Calculated properties

monoclinic zirconium oxide in P2<sub>1</sub>/c, F-H pair (F<sub>i</sub>–H<sub>i</sub>), charge state 0, C1 symmetry / PBEsol at r2SCAN's lattice (remark: the structure may be metastable in r2SCAN) / H-O bond distance at the defect site 0.990 angstrom / H···O distance from the defect H atom to the nearest acceptor it points toward 1.79 angstrom / shortest F–Zr bond length at the defect 2.123 angstrom
InGaZnO<sub>4</sub> (indium gallium zinc oxide) in P2/m, F-H pair (F<sub>i</sub>–H<sub>i</sub>), row-ordered Ga/Zn, charge state 0, C1 symmetry / PBEsol at r2SCAN's lattice / H-O bond distance at the defect in the 84-site cell with one k-point 0.986 angstrom / r(H···F) (defect H to nearest acceptor it faces, 84-site cell, 1×1×1 k-mesh) 2.018 angstrom / F-Ga bond distance at the defect in the 84-site cell with one k-point 1.935 angstrom
alpha-Al2O3 in R-3c, interstitial H, charge +1, C1 symmetry / PBEsol at r2SCAN's lattice / H-O bond distance at the defect site 1.025 angstrom / H···O distance from the defect H atom to the nearest acceptor it points toward 1.657 angstrom
β-gallia in C2/m, vacancy-H pair (V<sub>Ga</sub>–H<sub>i</sub>), charge -2, at a 4-fold site of Ga, 4-fold site of Ga and a 4-fold site of Ga, C1 symmetry / PBEsol at r2SCAN's lattice / H-O bond distance at the defect site 0.989 angstrom / H···O distance from the defect H atom to the nearest acceptor it points toward 2.015 angstrom
wurtzite zinc(II) oxide, Cu-H pair (Cu<sub>Zn</sub>–H<sub>i</sub>), defect charge +1, Cs point symmetry / HSE06 at r2SCAN's lattice / H-O bond distance at the defect site 0.962 angstrom / H···O distance from the defect H atom to the nearest acceptor it points toward 2.46 angstrom
monoclinic hafnium dioxide in P2<sub>1</sub>/c, Y-H pair (Y<sub>Hf</sub>–H<sub>i</sub>), charge state 0, C1 symmetry / RPBE at r2SCAN's lattice / H-O bond distance at the defect site 0.982 angstrom / H···O distance from the defect H atom to the nearest acceptor it points toward 1.901 angstrom
quartz (silicon dioxide) in P3<sub>2</sub>21, C-H pair (C<sub>Si</sub>–H<sub>i</sub>), charge state +1, C1 symmetry / RPBE at r2SCAN's lattice / H-O bond distance at the defect site 0.974 angstrom / H···O distance from the defect H atom to the nearest acceptor it points toward 2.198 angstrom / average C–O bond length over 3 bonds to the defect C 1.293 angstrom
bixbyite In2O3 in Ia-3, Si on In's site next to interstitial H, charge +2, C1 symmetry / r²SCAN / H-O bond distance at the defect site 0.983 angstrom / H···O distance from the defect H atom to the nearest acceptor it points toward 1.756 angstrom / average Si–O bond length over 4 bonds to the defect Si 1.687 angstrom / net μ<sub>spin</sub> 0 μB
rutile SnO2 in P42/mnm, In on Sn's site next to interstitial H, charge 0, C1 symmetry / RPBE at r2SCAN's lattice / H-O bond distance at the defect site 0.997 angstrom / H···O distance from the defect H atom to the nearest acceptor it points toward 1.873 angstrom
HfZrO<sub>4</sub> (hafnium zirconate) in Pc, Si-H pair (Si<sub>Hf</sub>–H<sub>i</sub>), orthorhombic (polar), alternately stacked (001) planes of Hf and Zr, defect charge +1, C1 point symmetry / RPBE at r2SCAN's lattice (remark: the structure may be metastable in r2SCAN) / H-O bond distance at the defect site 0.988 angstrom / H···O distance from the defect H atom to the nearest acceptor it points toward 1.769 angstrom / average Si–O bond length over 5 bonds to the defect Si 1.828 angstrom
anatase titania in I4<sub>1</sub>/amd, interstitial H atom, defect charge +1, Cs point symmetry / PBEsol at r2SCAN's lattice / H-O bond distance at the defect site 0.991 angstrom / H···O distance from the defect H atom to the nearest acceptor it points toward 2.087 angstrom
HfSiO4 in I41/amd, vacancy of Si next to interstitial H, charge -3, C1 but nearly Cs symmetry / HSE06 at r2SCAN's lattice / H-O bond distance at the defect site 0.977 angstrom / H···O distance from the defect H atom to the nearest acceptor it points toward 2.045 angstrom